DFT results

## Ir [Fm3̄m, No. 225], unsupported (110) film with a thickness of 2.32 nm, made, 17 atomic layers thick, [11̄0] transport direction, T = 300 K
PBEsol on rescaled r2SCAN geometries results
remark: not checked against measurements
Sharvin conductance per unit width with E_F shifted by -0.2 eV: 43.4 G₀/nm
Sharvin conductance per unit width with E_F shifted by -0.1 eV: 44.9 G₀/nm
Sharvin conductance per unit width with E_F shifted by +0.1 eV: 47.5 G₀/nm
Sharvin conductance per unit width with E_F shifted by +0.2 eV: 48.4 G₀/nm

## Ta [Im-3m], free-standing 1.17 nm thick (110) film, 5 atomic layers, 300 K, current along [1-1-1]
PBEsol + non-self-consistent spin-orbit coupling on rescaled r2SCAN geometries results
remark: not checked against measurements
Sharvin conductance per unit width with E_F shifted by -0.2 eV: 22.1 G₀/nm
Sharvin conductance per unit width with E_F shifted by -0.1 eV: 20.2 G₀/nm
Sharvin conductance per unit width with E_F shifted by +0.1 eV: 19.0 G₀/nm
Sharvin conductance per unit width with E_F shifted by +0.2 eV: 18.5 G₀/nm

## TaN [P-6m2], free-standing 1.01 nm thick (0001) film, 7 atomic layers, both faces Ta-terminated, 300 K, current along [11-20]
r2SCAN meta-GGA results
remark: not checked against measurements; magnetic here, unlike the bulk, perhaps spuriously; functionals differ widely on its moments; another spin state competes
ballistic-limit G/W: 6.48 G₀/nm
ballistic electrical conductance divided by cross-section area: 0.497 ×10¹⁵ S/m²
bulk-normalized ballistic conductance per area: 13.9
conductivity ratio σ/σ_bulk assuming equal, constant relaxation times: 13.5
G↑/(G↑ + G↓) in the ballistic limit (↑ = majority spin): 18 %

## Rh [Fm-3m], free-standing 3.04 nm thick (100) film, 16 atomic layers, 300 K, current along [001]
PBEsol + non-self-consistent spin-orbit coupling on rescaled r2SCAN geometries results
remark: not checked against measurements
Sharvin conductance per unit width with E_F shifted by -0.2 eV: 69.3 G₀/nm
Sharvin conductance per unit width with E_F shifted by -0.1 eV: 70.4 G₀/nm
Sharvin conductance per unit width with E_F shifted by +0.1 eV: 70.8 G₀/nm
Sharvin conductance per unit width with E_F shifted by +0.2 eV: 72.3 G₀/nm

## niobium arsenide NbAs [I4₁md, No. 109], unsupported (001) film with a thickness of 0.59 nm, made, asymmetric slab of 4 atomic layers, ordered H adlayer (8.3 atoms/nm²) on the Nb-terminated top surface, 300 K, transport along the lower-conductivity in-plane <100> direction
RPBE on rescaled r2SCAN geometries results
remark: not checked against measurements; functionals differ widely on its moments
ballistic-limit G/W: 2.68 G₀/nm
ballistic electrical conductance divided by cross-section area: 0.350 ×10¹⁵ S/m²
bulk-normalized ballistic conductance per area: 6.54
conductivity ratio σ/σ_bulk assuming equal, constant relaxation times: 3.60
G↑/(G↑ + G↓) in the ballistic limit (↑ = majority spin): 50 %
G_bal/G_bal,clean along the same crystal direction: 0.752

## niobium silicide NbSi₂ [P6₂22, No. 180], unsupported (0001) film with a thickness of 0.22 nm, made, 1-atomic-layer slab, [101̄0] transport direction, 300 K
PBEsol on rescaled r2SCAN geometries results
remark: not checked against measurements; another spin state competes
ballistic-limit G/W: 5.62 G₀/nm
ballistic electrical conductance divided by cross-section area: 1.99 ×10¹⁵ S/m²
bulk-normalized ballistic conductance per area: 5.71
conductivity ratio σ/σ_bulk assuming equal, constant relaxation times: 8.34
G↑/(G↑ + G↓) in the ballistic limit (↑ = majority spin): 52 %

## Cu [Fm3̄m, No. 225], unsupported (100) film with a thickness of 1.07 nm, made, 6-atomic-layer slab, ordered F adsorption on the top side at a coverage of 7.8 × 10¹⁴ atoms/cm², conduction along [011] at 300 K
r2SCAN meta-GGA results
remark: not checked against measurements
ballistic-limit G/W: 7.69 G₀/nm
ballistic electrical conductance divided by cross-section area: 0.556 ×10¹⁵ S/m²
bulk-normalized ballistic conductance per area: 0.473
conductivity ratio σ/σ_bulk assuming equal, constant relaxation times: 0.379
G_bal/G_bal,clean along the same crystal direction: 0.488

## Ir-Al compound IrAl [Pm3̄m, No. 221], unsupported (100) film with a thickness of 1.05 nm, made, conduction along [010] at 300 K, 7 layers of atoms, each face ending in aluminum
PBEsol on rescaled r2SCAN geometries results
remark: not checked against measurements
Sharvin conductance per unit width with E_F shifted by -0.2 eV: 6.77 G₀/nm
Sharvin conductance per unit width with E_F shifted by -0.1 eV: 7.49 G₀/nm
Sharvin conductance per unit width with E_F shifted by +0.1 eV: 9.05 G₀/nm
Sharvin conductance per unit width with E_F shifted by +0.2 eV: 10.8 G₀/nm

## titanium silicide TiSi₂ [Fddd, No. 70], unsupported (111) film with a thickness of 0.87 nm, made, a < b < c, 14 atomic layers thick, both surfaces Si-terminated, cut 0.28 Å above the next Si plane, T = 300 K, transport along [101̄]
RPBE on rescaled r2SCAN geometries results
remark: not checked against measurements; partly reconstructed from the ideal cut
ballistic-limit G/W: 4.54 G₀/nm
ballistic electrical conductance divided by cross-section area: 0.401 ×10¹⁵ S/m²
bulk-normalized ballistic conductance per area: 0.697
conductivity ratio σ/σ_bulk assuming equal, constant relaxation times: 0.384

## cobalt silicide CoSi₂ [Fm3̄m, No. 225], unsupported (111) film with a thickness of 1.84 nm, made, 18 atomic layers, Si termination top and bottom, bulk-truncated d_12(Si–Co) = 0.77 Å, ordered F adatoms (8.2 nm⁻²) on the top face only, 300 K, I ∥ [101̄]
PBEsol on rescaled r2SCAN geometries results
remark: not checked against measurements; partly reconstructed from the ideal cut
Sharvin conductance per unit width with E_F shifted by -0.2 eV: 17.6 G₀/nm
Sharvin conductance per unit width with E_F shifted by -0.1 eV: 17.0 G₀/nm
Sharvin conductance per unit width with E_F shifted by +0.1 eV: 15.6 G₀/nm
Sharvin conductance per unit width with E_F shifted by +0.2 eV: 14.3 G₀/nm

## Mo [Im3̄m, No. 229], unsupported (100) film with a thickness of 1.1 nm, made, 7-atomic-layer slab, ordered Cl adsorption on the top side at a coverage of 10.1 × 10¹⁴ atoms/cm², conduction along [011] at 300 K
PBEsol on rescaled r2SCAN geometries results
remark: not checked against measurements; the adsorbed atoms are so close that they probably repel and overlap
Sharvin conductance per unit width with E_F shifted by -0.2 eV: 12.7 G₀/nm
Sharvin conductance per unit width with E_F shifted by -0.1 eV: 12.6 G₀/nm
Sharvin conductance per unit width with E_F shifted by +0.1 eV: 12.2 G₀/nm
Sharvin conductance per unit width with E_F shifted by +0.2 eV: 12.5 G₀/nm

## Nb [Im3̄m, No. 229], unsupported (100) film with a thickness of 1.16 nm, made, 7 atomic layers thick, [011] transport direction, T = 300 K
RPBE on rescaled r2SCAN geometries results
remark: not checked against measurements
ballistic-limit G/W: 16.6 G₀/nm
ballistic electrical conductance divided by cross-section area: 1.10 ×10¹⁵ S/m²
bulk-normalized ballistic conductance per area: 0.598
conductivity ratio σ/σ_bulk assuming equal, constant relaxation times: 0.472

## MoP [P-6m2], free-standing 0.84 nm thick (10-10) film, 6 atomic layers, unlike faces with the top one P-terminated, with 9.7 N atoms/nm² adsorbed in an ordered layer on the top face, 300 K, current along [1-210]
RPBE on rescaled r2SCAN geometries results
remark: not checked against measurements
Sharvin conductance per unit width with E_F shifted by -0.2 eV: 6.43 G₀/nm
Sharvin conductance per unit width with E_F shifted by -0.1 eV: 5.77 G₀/nm
Sharvin conductance per unit width with E_F shifted by +0.1 eV: 5.60 G₀/nm
Sharvin conductance per unit width with E_F shifted by +0.2 eV: 5.50 G₀/nm

## CoSi [P213], free-standing 0.66 nm thick (100) film, 12 atomic layers, both faces Co/Si-terminated and cut 0.87 Å above the next Co/Si layer, with 5.2 N atoms/nm² adsorbed in an ordered layer on the top face, 300 K, current along the less conductive in-plane <100> axis
RPBE on rescaled r2SCAN geometries results
remark: not checked against measurements; functionals differ widely on its moments; very sensitive to the Fermi level
ballistic-limit G/W: 1.79 G₀/nm
ballistic electrical conductance divided by cross-section area: 0.208 ×10¹⁵ S/m²
bulk-normalized ballistic conductance per area: 2.76
conductivity ratio σ/σ_bulk assuming equal, constant relaxation times: 1.86
G↑/(G↑ + G↓) in the ballistic limit (↑ = majority spin): 43 %
G_bal/G_bal,clean along the same crystal direction: 0.809

## Al [Fm3̄m, No. 225], unsupported (111) film with a thickness of 0.92 nm, made, 4 atomic layers thick, [12̄1] transport direction, T = 300 K
RPBE on rescaled r2SCAN geometries results
remark: not checked against measurements
Sharvin conductance per unit width with E_F shifted by -0.2 eV: 15.0 G₀/nm
Sharvin conductance per unit width with E_F shifted by -0.1 eV: 15.9 G₀/nm
Sharvin conductance per unit width with E_F shifted by +0.1 eV: 16.5 G₀/nm
Sharvin conductance per unit width with E_F shifted by +0.2 eV: 16.7 G₀/nm

## Co [P6₃/mmc, No. 194], unsupported (101̄0) film with a thickness of 0.43 nm, made, thickness 4 atomic layers, two Co-terminated surfaces, each cut 0.71 Å above the underlying layer, T = 300 K, I ∥ [0001]
r2SCAN on rescaled PBEsol geometries results
remark: not checked against measurements
ballistic-limit G/W: 5.69 G₀/nm
ballistic electrical conductance divided by cross-section area: 1.03 ×10¹⁵ S/m²
bulk-normalized ballistic conductance per area: 0.752
conductivity ratio σ/σ_bulk assuming equal, constant relaxation times: 0.815
G↑/(G↑ + G↓) in the ballistic limit (↑ = majority spin): 45 %